Simulation summary

[hybrid DFT (HSE06)] 4H-SiC (P6₃mc), substitutional silver on the silicon site, 4H polytype, charge 0, spin 3/2, on the hexagonal site of Si, about C3v symmetry, nucleus: Si with 4 C at 1.85 to 1.88 Å, 3.12 Å from the atom with the most spin, mean of 3 alike (remark: the isotropic part lacks core polarization): ²⁹Si HFC A_xx (principal value of smallest magnitude) = 4.65 MHz, intermediate-magnitude principal value of the ²⁹Si hyperfine tensor = 5.10 MHz, largest-magnitude principal value of the ²⁹Si hyperfine tensor = 5.26 MHz